Simulation summary

crystal	space group	case	method	result	experiment
Ca4As2S	I-42d	(100) surface	r²SCAN+rVV10	electron affinity (semilocal DFT) 1.65 eV; semi-local DFT ionization potential (IP) 3.64 eV	-
tetragonal Zr4Cu3	I4/mmm	-	r²SCAN	crystal density 7.25 g/cm3; E_compound − E_competing phases 30 meV per atom; cohesive energy 5.04 eV per atom; Fermi-level density of states 0.65 per eV per atom	-
hematite (iron(III) oxide)	-	(0001)-oriented surface	r²SCAN+U+rVV10	surface energy γ 1.64 J m⁻²	Fe2O3 (R-3c): mean surface energy = 1.357 J/m²
trigonal AlSiCN	P3m1	treated as non-magnetic	r²SCAN	volume 10.4 Å3/atom	-